{"formula": "reaction Ti(N(CH3)2)2Cl2* + H* → Ti(N(CH3)2)2Cl* + HCl* on Si-terminated C49-TiSi2(021) (axes a < c < b)", "xc": "harmonic transition-state theory on rev-vdW-DF2", "remark": "this method missed its lab check on barriers", "common logarithm of the rate constant of the forward reaction in s⁻¹ per site, at 200 °C and unit coverages": -3.3, "common logarithm of the rate constant of the forward reaction in s⁻¹ per site, at 300 °C and unit coverages": -0.5, "common logarithm of the rate constant of the forward reaction in s⁻¹ per site, at 400 °C and unit coverages": 1.5, "base-10 logarithm of the per-site reverse rate constant in s⁻¹ at 300 °C and unit coverages": 9.3}
{"formula": "amorphous InGaZnO_x (In/Ga/Zn molar ratio 2/1/2)", "case": "Zn atom (bonded to 4 O at 1.94 to 2.05 Å) (the lower in coupling of 2 such), defect-free, quenched sample 5", "xc": "LAK on r2SCAN geometries", "remark": "such values missed their lab check; a learned potential made the glass", "⁶⁷Zn quadrupole coupling C_Q (eQV_zz/h) [MHz]": 13.7}